{"compound": "trigonal ordered Mg0.5Cd0.5Se", "space_group": "P3m1", "system": "vanadium-on-Mg substitution", "method": "r2SCAN+rVV10 with HSE06 band edges", "no. of unpaired e⁻ (charge +1)": 2, "no. of unpaired e⁻ (charge 0)": 3}
{"compound": "2H-MoS2", "system": "complex formed by a C-on-S substitution and a Ti-on-Mo substitution", "method": "DFT-r2SCAN", "E_b (C(S)× + Ti(Mo)× -> (C(S)-Ti(Mo))×, energy cost of separating the pair) [eV]": -0.06, "E_b (C(S)× + Ti(Mo)′ -> (C(S)-Ti(Mo))′, energy cost of separating the pair) [eV]": -0.08, "E_b (C(S)× + Ti(Mo)′′ -> (C(S)-Ti(Mo))′′, energy cost of separating the pair) [eV]": -0.20}